Simulation summary

PBEsol+DMFT predicts that Nb2SiC (space group P63/mmc) (-1% biaxial strain in the (0001) plane) has a calculated band gap of 0.00 eV.

HSE06@PBE gives hafnium(IV) silicate (space group I41/amd) a calculated band gap of 7.45 eV. As measured, HfSiO4 (amorphous) has a band gap of 6.0 eV.

DD-r2SCANH+SOC predicts that CsHN2MoO9 (space group P21/c) has a calculated band gap of 7.75 eV.

HSE06 hybrid DFT predicts that BaCu4P2 (space group R-3m) (-2% biaxial strain in the (0001) plane) has a calculated band gap of 0.00 eV.

HSE06 hybrid DFT gives V2FeIr9 (space group P4/mmm) (remark: not the ground state) a calculated band gap of 0.00 eV.

HSE06 hybrid DFT predicts that In3Al2Ga2Sb2As5 (space group Cm) has a calculated band gap of 0.68 eV.

MN12-SX predicts that CsKO8BrCl (space group R3m) has a calculated band gap of 6.19 eV.

r2SCAN meta-GGA gives Ba9Ge4O (space group I4/m) (+1.5% uniaxial strain along [001]) a calculated band gap of 0.35 eV.

RS-DDH predicts that ZnTl2CdF6 (space group P4/mmm) (at 3 GPa) (remark: doubtful: the step to a band edge, which was taken from another method's bands, may not hold here) has a calculated band gap of 5.92 eV.

CAM-B3LYP predicts that Li2TlGaSe4 (space group Ama2) has a calculated band gap of 3.36 eV.

MS1 gives Ba2SiTeSe3 (space group P21/m) a calculated band gap of 2.42 eV.

DFT-LDA gives Fe3AlN4 (space group R3m) (-1.2% biaxial strain in the (0001) plane) a calculated band gap of 0.00 eV.

r2SCAN+rVV10 predicts that Si3Ru2C2N3 (space group R3m) (at 16 GPa) has a calculated band gap of 0.00 eV.

HSE06+D3 predicts that zirconium triselenide (space group P21/m) (+0.8% uniaxial strain along [001]) has a calculated band gap of 1.14 eV. Measurements on unstrained ZrSe3 (ZrSe3 type, P21/m) find an optical gap of 1.2 eV (optical absorption).

DFT (PBEsol) gives Pd3Te8 (space group R-3) (+0.8% uniaxial strain along [0001]) a calculated band gap of 0.00 eV.

GW (G0W0@PBEsol) gives C4H4O2 (space group P21) (+2% biaxial strain in the (001) plane) a calculated band gap of 6.84 eV.